1. monoclinic HfO₂ (P2₁/c), substitutional scandium impurity at the hafnium site paired with a substitutional nitrogen impurity at the oxygen site, charge +1, spin 1/2, on the O site with 3 Hf at a mean 2.08 Å, about C1 symmetry, nucleus: O with 1 N at 1.39 Å, 2 Hf at 2.25 to 2.26 Å and 1 Sc at 2.26 Å, 1.39 Å from the atom with the most spin: HSE06 principal ¹⁷O hyperfine value (smallest in size) 7.02 MHz, principal ¹⁷O hyperfine value (middle in size) 10.6 MHz, principal ¹⁷O hyperfine value (largest in size) -53.8 MHz, core-polarization part of the isotropic ¹⁷O hyperfine coupling 15.0 MHz
2. alpha-Al₂O₃ (R3̄c), substitutional germanium impurity at the aluminum site paired with a substitutional fluorine impurity at the oxygen site, charge +1, spin 1/2, about C1 symmetry, nucleus: O with 3 Al at 1.86 to 1.98 Å and 1 Ge at 2.09 Å, 2.09 Å from the atom with the most spin: HSE06 (remark: this charge is never the stable one) principal ¹⁷O hyperfine value (smallest in size) -42.9 MHz, principal ¹⁷O hyperfine value (middle in size) -43.1 MHz, principal ¹⁷O hyperfine value (largest in size) -83.5 MHz, core-polarization part of the isotropic ¹⁷O hyperfine coupling 10.3 MHz
3. monoclinic ZrO2 (P21/c), Hf on Zr's site next to Si on Zr's site, charge -1, spin 1/2, about C1 symmetry, nucleus: O with 1 Si at 1.69 Å and 2 Zr at 2.15 Å, 1.69 Å from the atom with the most spin: HSE06 principal ¹⁷O hyperfine value (smallest in size) -22.6 MHz, principal ¹⁷O hyperfine value (middle in size) -23.3 MHz, principal ¹⁷O hyperfine value (largest in size) -47.3 MHz, core-polarization part of the isotropic ¹⁷O hyperfine coupling 5.92 MHz